Calculated properties

We ran HSE06-D3(BJ)//r2SCAN+rVV10 on the etch step (*O)SiF(CH3)2 + HCl(g) → *OH + SiClF(CH3)2(g) (HCl breaking the last Si-O back bond) on α-cristobalite SiO2(101) with 4.9 single silanols per nm² (1.63 nm² cell) and found that its calculated E_gap (thin slab, incl. surface states, before reaction) is 7.29 eV, its slab HOMO energy vs. vacuum before the reaction step is -8.41 eV, its lowest unoccupied level of the slab relative to the vacuum level before reaction is -1.11 eV, its calculated thin-slab energy gap at the reaction saddle point, taking surface states into account is 6.61 eV, its calculated E_LUMO − E_HOMO of the reacted thin slab (surface states counted, any gas product removed) is 7.75 eV and its E_HOMO of the reacted slab (E_vac = 0, any gas product removed) is -9.19 eV.